clean RuAl(110) slab, surface Al atom (bonded to 6 Ru and 3 Al, and to 2 C and W of the adsorbate; 0.1 Å below the adsorbate-free surface's top heavy atom) beside intact adsorbed W(CO)6, coverage 1.00 per nm² / r2SCAN+rVV10 (remark: at best metastable, as a reacted form is lower) / bond length Al-W (to the adsorbate): 2.86 Å